At the r²SCAN+rVV10 level, BiMg<sub>2</sub>Cs<sub>2</sub>P in P4mm shows a calculated smallest direct band-gap energy E<sub>g</sub>,dir of 1.15 eV and a calculated band gap including spin-orbit coupling of 0.64 eV. According to DFT-HSE06, MoW<sub>3</sub>Se<sub>4</sub>S<sub>4</sub> in P3m1 has a calculated smallest direct band-gap energy E<sub>g</sub>,dir of 0.85 eV, a calculated band gap including spin-orbit coupling of 0.61 eV and a calculated lowest direct bandgap including spin-orbit interaction of 0.61 eV. At the DFT-HSE06 level, Nb<sub>2</sub>Ca<sub>2</sub>O<sub>7</sub> in Cmc2<sub>1</sub> shows a calculated smallest direct band-gap energy E<sub>g</sub>,dir of 4.70 eV and a calculated band gap including spin-orbit coupling of 4.47 eV. When Nb2Ca2O7 (phase not stated) is measured, the band gap is 4.3 eV (powder). At the DFT-HSE06 level, Ba3GaSb3 in Cmce shows a calculated smallest direct band-gap energy E<sub>g</sub>,dir of 0.66 eV, a calculated band gap including spin-orbit coupling of 0.46 eV and a calculated lowest direct bandgap including spin-orbit interaction of 0.46 eV.